Computed values

r²SCAN-L run on HfTi3VN5 [#8], neutral O_i center, simulation box of 30 atoms finished: electronic DOS in a window of about ±0.4 eV centered on the Fermi energy = 0.407 states/eV per atom
r²SCAN run on Co4InS8 [#216] finished: electronic DOS in a window of about ±0.4 eV centered on the Fermi energy = 0.652 states/eV per atom